Simulation summary

1. amorphous HfO2 with 6.7 OH per nm², then modified (OH replaced by Cl: 1.7 per nm²), recoil ejection of HfCl from the surface, kick along the outward normal to the group HfCl as a whole with ligands that it shared with its neighbours, which has 6 Hf-O and 1 Cl-Hf bonds to the surface and whose Hf lies 3.57 Å below the highest atom, 1.19 nm² cell at 0 K, one trajectory after a recoil of 13.71 eV, the departing fragment being the kicked atoms with any ligands that hung on them, less any that have broken away: r²SCAN molecular dynamics (remark: may be off, as the trajectory didn't conserve energy well; a learned potential made the glass) rise of the departing fragment at 14.8 fs 0.50 Å, rise of the departing fragment at 32.8 fs 1.03 Å, rise of the departing fragment at 53.8 fs 1.51 Å, rise of the departing fragment at 80.8 fs 2.01 Å, rise of the departing fragment at 112.3 fs 2.52 Å, rise of the departing fragment at 148.3 fs 3.02 Å
2. layered hexagonal (held flat) AlN with Zn on 8.33% of the cation sites and Zr on 8.33% of the cation sites, clamped to the wurtzite phase's (0001) plane at +3% biaxial strain, one quasi-random Al40Zn4Zr4N48 cell: r²SCAN+rVV10 cell volume per cation 20.15 Å3, axial ratio 1.344, σin-plane, mean (+ tensile, − compressive) -10.5 GPa
3. β-Si3N4(0001) surface terminated with 6.0 NH2 and 6.0 NH per nm², band of the Si-N stretch of NH2 bonded to Hf and Si (the higher in wavenumber of 2 such; one mode per cell) at the reacting site after the step N-H* + N-Hf(NH2)3* → (N)2Hf(NH2)2* + NH3 (earlier: HfCl4 binds at N-H and loses Cl as HCl, then NH3 replaces the grafted group's Cl with NH2, releasing HCl (three times)), 1.5 nm² cell: rev-vdW-DF2 (remark: the product may have lower forms) average length of the stretching bonds 1.764 Å
4. the reaction CH3N(CH2)CH2* → CH3NCH2* + CH2* on Al/Cu-terminated θ-CuAl2(101): optB88-vdW//rev-vdW-DF2 (remark: not checked against measurements) surface reaction energy ΔE, each adsorbate in its own cell -0.35 eV
5. alpha-quartz germanium oxide [#152], pair made of a fluorine-on-oxygen substitution and a silicon-on-germanium substitution, charge +1, C1 symmetry: PBEsol at r²SCAN's lattice F–Si bond length at the defect 1.595 Å
6. SiHCl3* → SiHCl2* + Cl* on the Si-terminated NiSi2(111) surface with 5.2 CH2CHCH2/nm² preadsorbed, 1.15 nm² cell: r²SCAN+rVV10//rev-vdW-DF2 (remark: the same calculation in rev-vdW-DF2 missed its lab check on clean surfaces' barriers; the layer has a lower arrangement that the search missed; the surface itself rearranges; the search may have missed a lower arrangement of the layer; the barrier may be too low, as DFT didn't follow the whole path) TS energy vs. gas-phase reactant 1.94 eV
7. silicon (Si) [#227], cleavage fracture on a (111) plane decorated with As_Si substitutional defects, 3.9 As per nm² or 1 per 2 primitive cells of the plane, neutral cell, cut between atomic planes 2.36 Å apart: r2SCAN (remark: not checked against measurements; may depend on the slab's thickness; less certain, as the guest may lift the face's reconstruction) relaxed ΔW_sep per As atom (bulk-to-surface E_seg, negative if embrittling) -1.83 eV, relaxed (W_sep − W_sep,pure)/W_sep,pure -37.8 %, ideal work of separation to form two relaxed surfaces 1.883 J/m2
8. Y segregant at the Σ3 (111)[1-10] STGB in bcc Mo, one solute atom per 0.69 nm²: PBEsol (remark: the same calculation in r2SCAN missed its lab check) ΔE_seg for the most stable segregation site, bulk Mo substitutional reference (negative = attractive) -1.17 eV
9. a shorted capacitor of polar (Pca21) Hf0.5Zr0.5O2 (111) between Rh(111) electrodes, 6 cation planes thick, ordered alloy, fcc Rh strained to fit the film, abrupt single-domain model, polarization counted from cubic fluorite, with 1 O removed for each outermost cation at its top interface, polarized away from the top interface: LDA on r²SCAN+rVV10 geometries (remark: not checked against measurements) out-of-plane electric field in the film (negative when opposite to the polarization) 2.7 MV/cm
10. bare tetragonal SrTiO3(001), TiO2-ended, ordered monolayer of the sulfonic acid C8H18O3S (R-SO3H → RSO3* + H*, R = octyl, H* on a surface anion), 3.3 molecules per nm², 1 per cell: rev-vdW-DF2 number of tail bonds in the gauche conformation 0 per cell, average number of bonds to the surface 2 per molecule, average length of the bonds between the molecule's oxygen and surface titanium 2.09 Å
11. SiO2 on the polar faces of Al0.25Ga0.75N, N atom (bonded to 1 Si at 1.74 Å, 1 Al at 2.00 Å and 2 Ga at 2.02 to 2.05 Å; bonded to the added Si; 1.3 Å into the Al0.25Ga0.75N from the interface at the metal face (0001) of Al0.25Ga0.75N) at a Ga dangling bond (backed by three N) with Si in place of the Ga (charge +2; 1.6 Å into the Al0.25Ga0.75N from the interface at the metal face (0001) of Al0.25Ga0.75N) in a stack: r²SCAN ΔSCF on HSE06 geometries (remark: atoms' shifts narrowly missed their lab check; one small model of the interface) N 1s binding energy shift with respect to the same atom without the defect 1.62 eV
12. S on Si's site near the interface of Si3N4 on Si(001), 3.3 Å into the Si from interface 1: TASK (remark: one site in one model; the same calculation in HSE06 missed its lab check) E(+2/+1) − EV, with EV of Si 0.76 eV, E(+1/0) − EV, with EV of Si 0.95 eV
13. amorphous indium gallium zinc oxide with an atomic ratio of In:Ga:Zn = 2:1:3, O atom (bonded to 2 In and 1 Ga; 2.83 Å from the defect) at an O vacancy with two H 3.6 and 3.9 Å away (charge +2; as one H on metal and a hydroxyl; the missing O was bonded to 1 In and 3 Zn; the metals nearest to the vacant site are Zn at 1.7 Å, Zn at 2.2 Å, Zn at 2.2 Å, In at 2.5 Å and Zn at 3.0 Å): r2SCAN (remark: such values missed their lab check; a learned potential made the glass) ¹⁷O C_Q 2.99 MHz, η (EFG) 0.69
14. C_N-doped cubic BN (F-43m) at 1.56% N-site occupancy (1.3×10^21 cm^-3), periodic array of neutral dopants, at the undoped r2SCAN lattice, site symmetry 3m, no spin-orbit coupling: LAK on r²SCAN geometries (remark: not checked against measurements; another form is close in energy, and other methods may prefer it) shift on doping of the fourth-lowest level into which the valence band edge splits (minority spin) 0.914 eV, spectral weight of the fourth-lowest level into which the valence band edge splits (minority spin) 12 %
15. amorphous ternary oxide containing indium and gallium in a mole ratio of 1 to 1, O atom (bonded to 2 In and 2 Ga; 3.03 Å from the defect) at an O vacancy (charge +2; the missing O was bonded to 3 Ga; nearest metals Ga at 2.2 Å, Ga at 2.2 Å, Ga at 2.8 Å, Ga at 2.9 Å and Ga at 3.5 Å): r2SCAN (remark: not checked against measurements; a learned potential made the glass; without the cell's charged background, about 0.2 eV higher per unit of positive charge; with the core hole its sign may differ) initial-state oxygen 1s core-electron binding energy minus its mean value in the film without defects 0.66 eV, O 1s binding energy shift without final-state effects, relative to the same atom in the absence of the defect 0.30 eV
16. magnesia (MgO), pair made of a fluorine-on-oxygen substitution and a gallium-on-magnesium substitution, charge 0, atom: F with 5 Mg at 1.86 to 2.22 Å, part of the defect: r²SCAN ΔSCF (remark: such values missed their lab check, which had only other elements) F 1s binding energy minus that of fluorine substituting for oxygen in charge state +1 -1.81 eV, initial-state term of ΔEB(F 1s) (reference: F on the O site, defect charge +1) -1.62 eV, core-hole screening contribution to the F 1s binding-energy shift with respect to substitutional F_O with charge +1 -0.19 eV
17. Si_N-doped cubic BN (F-43m) at 3.12% N-site occupancy (2.7×10^21 cm^-3), periodic array of neutral dopants, at the undoped r2SCAN lattice, site symmetry 3m, no spin-orbit coupling: TASK on r²SCAN geometries (remark: not checked against measurements; another form is close in energy, and other methods may prefer it) theoretical mean energy of the second-lowest minority-spin Si p level in the gap (above the valence band edge) 3.03 eV, theoretical bottom of the second-lowest minority-spin Si p level in the gap (above the valence band edge) 2.74 eV, theoretical top of the second-lowest minority-spin Si p level in the gap (above the valence band edge) 3.27 eV, filling of the second-lowest minority-spin Si p level in the gap 0.0 %, share on Si of the second-lowest minority-spin Si p level in the gap 27 %
18. gas-phase dissociation W(CO)5(NMe3) → W(CO)5 + NMe3: B2GP-PLYP-D3(BJ)//ωB97X-D3(BJ) (remark: not checked against measurements) bond dissociation energy at 0 K 1.76 eV
19. clean (110) surface of RuAl, Cl atom (bonded to Al and 2 Ru of the surface) of reacted TaCl5 (split into Cl4Ta (on Al and Ru) and Cl (on Al and Ru)), coverage 1.00 per nm²: PBEsol ΔSCF on r²SCAN+rVV10 geometries (remark: not checked against measurements; other products may be lower) ΔEB(Cl 2p3/2) + Φ(adsorbate-free surface), relative to the average over 5 Cl bonded to Ta in gaseous TaCl5 -2.17 eV
20. reaction Co(EtCp)2* → Co(EtCp)* + (EtCp)* on Si-terminated CoSi2(111) precovered with 2.7 N(CH3)2 per nm², 1.49 nm² cell: harmonic transition-state theory on optB88-vdW//rev-vdW-DF2 (remark: the same calculation in rev-vdW-DF2 missed its lab check on clean surfaces' barriers; may be too fast, as any rise to the separated fragments isn't counted) log10 of the forward rate constant in s⁻¹ at 200 °C -13.3, log10 of the forward rate constant in s⁻¹ at 300 °C -8.9, log10 of the forward rate constant in s⁻¹ at 400 °C -5.8, decadic logarithm of the reactive sticking coefficient at 300 °C in the absence of blocking by the layer -14.0
21. noncentrosymmetric orthorhombic Pca2₁ polymorph of Hf0.5Zr0.5O2, (011) film at 0% biaxial strain, one quasi-random Hf16Zr16O64 cell, uniform polarization reversal through the tetragonal structure: r²SCAN+rVV10 (remark: this method missed its lab check; real films switch at far lower fields) intrinsic Ec from the steepest slope of the path (forward) 14.5 MV/cm, intrinsic coercive field for backward switching, from the steepest slope of the energy path 14.6 MV/cm
22. the product complex of the gas-phase ligand exchange RhH2Cl + SiH4 → RhH3 + SiH3Cl, singlet: PBE0-D3(BJ)//ωB97X-D3(BJ) (remark: not checked against measurements) enthalpy change from the free reactants at 298 K -160.0 kJ/mol
23. Bi at an W site in a-W39Si23N38, mean over sites: PBEsol on r²SCAN geometries (remark: not checked against measurements; a learned potential made the glass) substitution energy relative to bulk Bi and bulk W 2.50 eV
24. low-density amorphous structure of InGaZnO4 at 5.24 grams per cubic centimetre, O atom (bonded to 1 In, 1 Ga and 1 Zn; 2.97 Å from the defect) at an O vacancy holding two H (charge 0; as two H on metals; the missing O was bonded to 1 In, 1 Ga and 1 Zn; nearest metals Ga at 1.7 Å, Zn at 2.0 Å, In at 2.6 Å, Zn at 3.0 Å and In at 3.6 Å): r2SCAN (remark: such values missed their lab check; a learned potential made the glass; includes a lasting rearrangement of the glass) ¹⁷O C_Q 4.69 MHz, η (EFG) 0.49